Calculated properties

[DFT (r2SCAN)] In-Ga-Zn oxide (amorphous, 2:1:3 metal atomic ratio), Zn atom (bonded to 5 O at 1.94 to 2.30 Å), defect-free, melt-quenched sample 4 (remark: such values missed their lab check; a learned potential made the glass): ⁶⁷Zn quadrupolar coupling constant C_Q = -19.3 MHz, asymmetry parameter η of the electric field gradient tensor = 0.85
[LAK on r²SCAN geometries] amorphous indium zinc oxide with an atomic In:Zn ratio of 2:1, Zn atom (bonded to 4 O; 2.42 Å from the defect) at an O vacancy holding two H (charge +2; as one H on metal and a hydroxyl; the missing O was bonded to 4 In; nearest metals In at 1.9 Å, In at 2.4 Å, In at 2.5 Å, In at 2.9 Å and Zn at 3.5 Å) (remark: such values missed their lab check; a learned potential made the glass): ⁶⁷Zn quadrupolar coupling constant C_Q = 18.2 MHz
[HSE06 on r²SCAN geometries] amorphous gallium zinc oxide with an atomic Ga:Zn ratio of 2:1, Zn atom (bonded to 4 O; 3.31 Å from the defect) at interstitial H (charge -1; as a hydroxyl; nearest metals Ga at 2.4 Å, Zn at 2.5 Å, Ga at 2.7 Å, Zn at 2.8 Å and Ga at 2.9 Å) (remark: such values missed their lab check; a learned potential made the glass; metals trap two of the electrons; includes a lasting rearrangement of the glass): ⁶⁷Zn quadrupolar coupling constant C_Q = 13.8 MHz
[HSE06 on r²SCAN geometries] In-Ga-Zn oxide (amorphous, 5:1:6 metal atomic ratio), Zn atom (bonded to 4 O; 3.27 Å from the defect) at an O vacancy holding one H (charge +1; as H on metal; the missing O was bonded to 1 In and 2 Zn; nearest metals Zn at 1.9 Å, Zn at 2.0 Å, In at 2.3 Å, Zn at 2.8 Å and Zn at 3.1 Å) (remark: such values missed their lab check; a learned potential made the glass; includes a lasting rearrangement of the glass): ⁶⁷Zn quadrupolar coupling constant C_Q = 26.4 MHz
[LAK on r²SCAN geometries] amorphous gallium zinc oxide with an atomic Ga:Zn ratio of 1:2, Zn atom (bonded to 4 O; 3.41 Å from the defect) at an O vacancy holding two H (charge +2; as one H on metal and a hydroxyl; the missing O was bonded to 1 Ga and 3 Zn; nearest metals Ga at 1.7 Å, Zn at 2.1 Å, Zn at 2.3 Å, Zn at 2.9 Å and Ga at 3.4 Å) (remark: such values missed their lab check; a learned potential made the glass): ⁶⁷Zn quadrupolar coupling constant C_Q = 31.0 MHz
[HSE06 on r²SCAN geometries] amorphous In-Ga-Zn oxide (In:Ga:Zn = 3:2:1), Zn atom (bonded to 4 O and 1 H; to 4 O without the defect; 1.83 Å from the defect) at an O vacancy holding one H (charge -1; as H on metal; the missing O was bonded to 1 In, 1 Ga and 1 Zn; nearest metals Zn at 1.9 Å, Ga at 1.9 Å, In at 2.2 Å, Ga at 3.2 Å and In at 3.7 Å) (remark: such values missed their lab check; a learned potential made the glass; metals trap two of the electrons, and in HSE06 such forms are almost never as stable as charge +1): ⁶⁷Zn quadrupolar coupling constant C_Q = -13.2 MHz
[DFT (r2SCAN)] In-Ga-Zn oxide (amorphous, 2:3:1 metal atomic ratio), Zn atom (bonded to 4 O; 2.46 Å from the defect) at interstitial H (charge +1; as a hydroxyl; nearest metals Zn at 2.5 Å, Ga at 2.6 Å, In at 2.6 Å, In at 2.7 Å and In at 2.7 Å) (remark: such values missed their lab check; a learned potential made the glass): ⁶⁷Zn quadrupolar coupling constant C_Q = 24.6 MHz, asymmetry parameter η of the electric field gradient tensor = 0.74
[LAK on r²SCAN geometries] In-Ga-Zn oxide (amorphous, 4:1:1 metal atomic ratio), Zn atom (bonded to 5 O; 3.50 Å from the defect) at an O vacancy holding one H (charge -1; as H on metal; the missing O was bonded to 3 In; nearest metals In at 1.4 Å, In at 2.2 Å, In at 2.6 Å, In at 3.6 Å and Ga at 3.8 Å) (remark: such values missed their lab check; a learned potential made the glass; metals trap two of the electrons, and in HSE06 such forms are almost never as stable as charge +1; includes a lasting rearrangement of the glass): ⁶⁷Zn quadrupolar coupling constant C_Q = 14.8 MHz
[HSE06 on r²SCAN geometries] In-Ga-Zn oxide (amorphous, 1:1:2 metal atomic ratio), Zn atom (bonded to 4 O; 3.91 Å from the defect) at an O vacancy (charge 0; the missing O was bonded to 1 In and 2 Zn; nearest metals Zn at 1.9 Å, Zn at 2.0 Å, Ga at 2.7 Å, In at 2.7 Å and Zn at 3.5 Å) (remark: such values missed their lab check; a learned potential made the glass): ⁶⁷Zn quadrupolar coupling constant C_Q = 32.8 MHz
[HSE06 on r²SCAN geometries] In-Ga-Zn oxide (amorphous, 3:1:1 metal atomic ratio), Zn atom (bonded to 4 O; 3.61 Å from the defect) (the higher in coupling of 2 such) at an O vacancy holding two H (charge +2; as one H on metal and a hydroxyl; the missing O was bonded to 3 In and 1 Zn; nearest metals In at 2.1 Å, In at 2.2 Å, Zn at 2.7 Å, In at 2.7 Å and Zn at 2.9 Å) (remark: such values missed their lab check; a learned potential made the glass): ⁶⁷Zn quadrupolar coupling constant C_Q = 14.3 MHz
[DFT (r2SCAN)] low-density amorphous InGaZnO4 (4.75 g/cm³), Zn atom (bonded to 4 O; 3.49 Å from the defect) at an O vacancy holding one H (charge -1; as H on metal; the missing O was bonded to 3 In; nearest metals In at 1.7 Å, In at 1.7 Å, In at 2.2 Å, Zn at 3.1 Å and Zn at 3.3 Å) (remark: such values missed their lab check; a learned potential made the glass; it may ionize in a larger cell; metals trap two of the electrons, and in HSE06 such forms are almost never as stable as charge +1): ⁶⁷Zn quadrupolar coupling constant C_Q = -41.0 MHz, asymmetry parameter η of the electric field gradient tensor = 0.56
[HSE06 on r²SCAN geometries] amorphous In-Zn oxide (In:Zn = 1:5), Zn atom (bonded to 3 O; to 4 O without the defect; 1.84 Å from the defect) at an O vacancy (charge 0; the missing O was bonded to 4 Zn; nearest metals Zn at 1.6 Å, Zn at 1.7 Å, Zn at 1.8 Å, Zn at 2.5 Å and In at 3.0 Å) (remark: such values missed their lab check; a learned potential made the glass; it may ionize in a larger cell; the sign means little, as η is near 1): ⁶⁷Zn quadrupolar coupling constant C_Q = -19.2 MHz
[DFT (r2SCAN)] amorphous gallium zinc oxide with an atomic Ga:Zn ratio of 1:5, Zn atom (bonded to 4 O at 1.97 to 2.02 Å), defect-free, melt-quenched sample 7 (remark: such values missed their lab check; a learned potential made the glass): ⁶⁷Zn quadrupolar coupling constant C_Q = 19.4 MHz, asymmetry parameter η of the electric field gradient tensor = 0.28
[HSE06 on r²SCAN geometries] amorphous indium zinc oxide with an atomic In:Zn ratio of 1:2, Zn atom (bonded to 4 O; 3.91 Å from the defect) at an O vacancy (charge 0; the missing O was bonded to 4 Zn; nearest metals Zn at 1.4 Å, Zn at 1.6 Å, Zn at 1.7 Å, Zn at 2.3 Å and Zn at 3.1 Å) (remark: such values missed their lab check; a learned potential made the glass): ⁶⁷Zn quadrupolar coupling constant C_Q = 16.8 MHz
[HSE06 on r²SCAN geometries] amorphous gallium zinc oxide with an atomic Ga:Zn ratio of 5:1, Zn atom (bonded to 4 O; 3.72 Å from the defect) at an O vacancy (charge 0; the missing O was bonded to 1 Ga and 2 Zn; nearest metals Ga at 1.5 Å, Zn at 1.6 Å, Zn at 2.5 Å, Ga at 3.2 Å and Ga at 3.5 Å) (remark: such values missed their lab check; a learned potential made the glass): ⁶⁷Zn quadrupolar coupling constant C_Q = -21.1 MHz
[LAK on r²SCAN geometries] amorphous gallium zinc oxide with an atomic Ga:Zn ratio of 1:1, Zn atom (bonded to 4 O and 1 H; to 4 O without the defect; 1.77 Å from the defect) at an O vacancy with one H 2.5 Å away (charge -1; as H on metal; the missing O was bonded to 1 Ga and 2 Zn; the metals nearest to the vacant site are Ga at 1.6 Å, Zn at 1.7 Å, Zn at 2.2 Å, Ga at 2.9 Å and Ga at 3.3 Å) (remark: such values missed their lab check; a learned potential made the glass; metals trap two of the electrons): ⁶⁷Zn quadrupolar coupling constant C_Q = 7.3 MHz
[HSE06 on r²SCAN geometries] In-Ga-Zn oxide (amorphous, 1:3:6 metal atomic ratio), Zn atom (bonded to 3 O; to 4 O without the defect; 2.38 Å from the defect) at interstitial H (charge -1; as a hydroxyl; nearest metals Zn at 2.2 Å, Zn at 2.4 Å, Ga at 2.4 Å, Zn at 2.7 Å and Zn at 2.8 Å) (remark: such values missed their lab check; a learned potential made the glass; metals trap two of the electrons, and in HSE06 such forms are almost never as stable as charge +1; includes a lasting rearrangement of the glass): ⁶⁷Zn quadrupolar coupling constant C_Q = 20.6 MHz
[HSE06 on r²SCAN geometries] amorphous In-Zn oxide (In:Zn = 1:3), Zn atom (bonded to 4 O; 4.00 Å from the defect) at interstitial H (charge -1; as H on metal; nearest metals Zn at 1.6 Å, Zn at 2.4 Å, Zn at 2.4 Å, Zn at 2.7 Å and Zn at 3.2 Å) (remark: such values missed their lab check; a learned potential made the glass; usually not the lowest form at this charge; includes a lasting rearrangement of the glass; the sign means little, as η is near 1): ⁶⁷Zn quadrupolar coupling constant C_Q = 12.3 MHz
[HSE06 on r²SCAN geometries] In-Ga-Zn oxide (amorphous, 3:1:2 metal atomic ratio), Zn atom (bonded to 4 O; 3.59 Å from the defect) at interstitial H (charge -1; as a hydroxyl; nearest metals Ga at 2.6 Å, In at 2.7 Å, In at 2.7 Å, Zn at 2.8 Å and Zn at 2.8 Å) (remark: such values missed their lab check; a learned potential made the glass; metals trap two of the electrons, and in HSE06 such forms are almost never as stable as charge +1; includes a lasting rearrangement of the glass): ⁶⁷Zn quadrupolar coupling constant C_Q = -21.0 MHz
[DFT (r2SCAN)] In-Ga-Zn oxide (amorphous, 1:1:4 metal atomic ratio), Zn atom (neighbours O at 1.91, 2.04 and 2.16 Å; H at 1.65 Å; nearest metal Zn at 2.76 Å; 1.65 Å from the defect) at an O vacancy with one H 2.1 Å away (charge -1; as H on metal; the missing O was bonded to 1 Ga and 2 Zn; the metals nearest to the vacant site are Ga at 1.5 Å, Zn at 1.6 Å, Zn at 1.9 Å, Ga at 3.3 Å and Zn at 3.4 Å) (remark: such values missed their lab check; a learned potential made the glass; it may ionize in a larger cell; metals trap two of the electrons, and in HSE06 such forms are almost never as stable as charge +1): ⁶⁷Zn quadrupolar coupling constant C_Q = 29.0 MHz, asymmetry parameter η of the electric field gradient tensor = 0.31
[DFT (r2SCAN)] In-Ga-Zn oxide (amorphous, 1:4:1 metal atomic ratio), Zn atom (bonded to 5 O; 3.36 Å from the defect) at interstitial H (charge +1; as a hydroxyl; nearest metals Ga at 2.4 Å, Zn at 2.5 Å, In at 2.6 Å, In at 2.8 Å and Zn at 3.4 Å) (remark: such values missed their lab check; a learned potential made the glass): ⁶⁷Zn quadrupolar coupling constant C_Q = 26.2 MHz, asymmetry parameter η of the electric field gradient tensor = 0.25
[HSE06 on r²SCAN geometries] In-Ga-Zn oxide (amorphous, 2:1:2 metal atomic ratio), Zn atom (bonded to 4 O; 3.02 Å from the defect) at interstitial H (charge -1; as a hydroxyl; nearest metals Zn at 2.4 Å, In at 2.5 Å, Zn at 2.6 Å, Zn at 3.0 Å and In at 3.0 Å) (remark: such values missed their lab check; a learned potential made the glass; it may ionize in a larger cell; metals trap two of the electrons, and in HSE06 such forms are almost never as stable as charge +1; includes a lasting rearrangement of the glass; the sign means little, as η is near 1): ⁶⁷Zn quadrupolar coupling constant C_Q = -17.8 MHz
[DFT (r2SCAN)] amorphous In-Zn oxide (In:Zn = 1:1), Zn atom (with a share of the trapped electrons; neighbours O at 1.98, 2.02 and 2.10 Å; nearest metal In at 2.72 Å; 4.08 Å from the defect) at interstitial H (charge -1; as a hydroxyl; nearest metals Zn at 2.5 Å, Zn at 2.6 Å, Zn at 2.7 Å, In at 2.9 Å and Zn at 3.2 Å) (remark: such values missed their lab check; a learned potential made the glass; it may ionize in a larger cell; metals trap two of the electrons, and in HSE06 such forms are almost never as stable as charge +1): ⁶⁷Zn quadrupolar coupling constant C_Q = 15.1 MHz, asymmetry parameter η of the electric field gradient tensor = 0.31
[HSE06 on r²SCAN geometries] In-Ga-Zn oxide (amorphous, 1:3:2 metal atomic ratio), Zn atom (bonded to 4 O at 1.89 to 1.98 Å), defect-free, melt-quenched sample 6 (remark: such values missed their lab check; a learned potential made the glass): ⁶⁷Zn quadrupolar coupling constant C_Q = 22.3 MHz